Simulation summary

CoNi₂B(110) slab (No. 63), 10.3 Å thick layer by r²SCAN => calculated E_gap 0.00 eV
MnAgIn₂Se₂S₂ (No. 42) by vdW-DF2 => calculated E_gap 0.00 eV
Ni4CuRhAl8 (Cmmm) by r²SCAN => calculated E_gap 0.00 eV
La₂Sc₂Sb₂P(100) slab (No. 139), 4.8 Å thick layer by r²SCAN => calculated E_gap 0.00 eV
ZrTeS4 (C2/m), sheet, 1 layer by LDA => calculated E_gap 1.21 eV
Hf2CN (P4/nmm), (100) surface, 8.0 Å film by HSE03+SOC => calculated E_gap 0.00 eV
Si₂C(100) slab (No. 119), 6.5 Å thick layer by r²SCAN => calculated E_gap 0.00 eV
PdPtGe(100) slab (No. 119), 7.9 Å thick layer by HSE06 => calculated E_gap 0.00 eV
La2Pt3NiIn2 (P3m1), (11-20) surface, 9.1 Å film by HSE06 => calculated E_gap 0.00 eV
Hf₃Se(010) slab (No. 63), 10.2 Å thick layer by HSE06 => calculated E_gap 0.00 eV
ordered Mg₀.₅Zn₀.₅O(100) slab (No. 33), 14.1 Å thick layer by HSE06 => calculated E_gap 3.58 eV; vs experiment: Mg0.5Zn0.5O (alloy): band gap = 4.5 eV (film)
Nb₂Ru₃Al(110) slab (No. 123), 8.7 Å thick layer by r2SCAN+SOC => calculated E_gap 0.00 eV
Pd₅AuAl₆(001) slab (No. 10), 13.0 Å thick layer by HSEsol => calculated E_gap 0.00 eV
MoCr (Pm-3m), (110) surface, 8.4 Å film by HSE12s => calculated E_gap 0.00 eV
Ag4Au4Ga2Sb (C2/m) by r2SCAN-L => calculated E_gap 0.00 eV
Ba₄GeTeBr₂ (No. 10) by HSEsol => calculated E_gap 0.31 eV